formula & symmetry & system & method & result \\
\hline
BaFe₂OS₂ & Pmmn, No. 59 & calculated at 300 K & DFT-r2SCAN & lattice thermal conductivity within one 100 nm grain (a) 3.7 W/(m K); lattice thermal conductivity within one 100 nm grain (b) 2.4 W/(m K); lattice thermal conductivity within one 100 nm grain (c) 2.1 W/(m K) \\
GaMoO4 & I41md & - & r2SCAN+U & switching barrier upper bound 264 meV/atom \\
AlMgRhTi & F4̄3m, No. 216 & - & DFT-r2SCAN & strongest Raman line 272 cm-1; strongest Raman line percent of area 89; strongest Raman line efficiency 14000 ×10⁻⁹ per cm per sr; total Raman efficiency 15000 ×10⁻⁹ per cm per sr; mean electronic permittivity 21.54 \\
AsO₈VY₂ & I4̄m2, No. 119 & calculated at 600 K & DFT-r2SCAN & frequency below which heat is carried (50%) 76 cm-1; frequency below which heat is carried (90%) 199 cm-1 \\